DFT results

| Compound | Space group | Case | Theory | Remark | Surface energy [J/m2] |
|---|---|---|---|---|---|
| AuAg3 | #63 | (010)-oriented surface, film thickness 9.9 Å | EAM (force field) | - | 1.08 |
| KTiS2 | R3m | (11-20) surface, 5.3 Å film | r2SCAN+D3(BJ) | - | 0.55 |
| TaFe | #221 | (110)-oriented surface, film thickness 8.6 Å | HISS | doubtful: it includes the strain energy of another functional's geometry | 2.88 |
| VAlO3 | P21/m | (100) surface, 14.7 Å film | PBEsol | not the ground state | 1.42 |